DFT results

Within DFT-r2SCAN, Sr2Pd3Sn4Ge (P-4m2) is found to have an average Sr Bader charge of 1.42 e, an average Pd Bader charge of -0.93 e, an average Sn Bader charge of 0.10 e and an average Ge Bader charge of -0.45 e.